First-principles data

When neutral Co on the Nb site (next to 1 Al, 12 Co and 3 Nb) in Nb3Co8Al (space group P3m1) (36-atom cell) is calculated with EV93, the density of states within about 0.4 eV of the Fermi energy is 1.262 states/eV per atom, the near-EF spin polarization is -23.47 %, the net spin magnetic moment per cell is 20.74 Bohr magnetons and the largest on-site spin moment is 1.463 Bohr magnetons.
When BaPdP (space group P213) is calculated with r2SCAN meta-GGA, the density of states within about 0.4 eV of the Fermi energy is 0.411 states/eV per atom.
We ran vdW-DF-cx on a La dopant on a Ba site (site 2 of 2) in Ba2NiP (space group R3m) (1 in 14) and found that its density of states within about 0.4 eV of the Fermi energy is 0.620 states/eV per atom.
When Ir14PtAl3 (space group Pm) (close pair) is calculated with r2SCAN meta-GGA, the density of states within about 0.4 eV of the Fermi energy is 0.816 states/eV per atom and the E(pair) − E(isolated defects) is 0.119 eV.